Computed values

HSE06 predicts that the rhombohedral Ir$_{2}$CuAl$_{4}$(10$\bar{1}$1) surface [R$\bar{3}$m, No. 166] (slab thickness = 10.8 Å) (remark: doubtful: it includes the strain energy of another functional's geometry) has a surface energy γ of 2.14 J m-2.
PBEsol gives the (110) surface of V2CrMn [Fm-3m] (4.0 Å film) a surface energy γ of 3.31 J m-2.
OFR2 predicts that the monoclinic Ga$_{3}$Al$_{2}$P$_{2}$Sb$_{3}$(0 1 0) surface [Cm, No. 8] (slab thickness = 8.3 Å) (remark: doubtful: it includes the strain energy of another functional's geometry) has a surface energy γ of 0.67 J m-2.
MACE-MPA-0 (machine-learned potential) gives the hexagonal Rh$_{3}$Sn(10$\bar{1}$0) surface [P6$_{3}$/mmc, No. 194] (slab thickness = 14.5 Å) a surface energy γ of 1.46 J m-2.
r2SCAN+D3(BJ) gives the rhombohedral YLuO$_{3}$(11$\bar{2}$0) surface [R3c, No. 161] (slab thickness = 11.4 Å) a surface energy γ of 1.66 J m-2.
MACE-MPA-0+D3(BJ) (machine-learned potential) gives the orthorhombic Rb$_{3}$AuSn$_{4}$(1 0 0) surface [Pmmn, No. 59] (slab thickness = 10.6 Å) a surface energy γ of 0.34 J m-2.
MACE-MPA-0 (machine-learned potential) gives the (110) surface of RuNi4Ga5 [P4/mmm] (4.2 Å film) a surface energy γ of 1.16 J m-2.
r2SCAN predicts that the (001) surface of La2PdAs [Cmcm] (4.4 Å film) has a surface energy γ of 1.03 J m-2.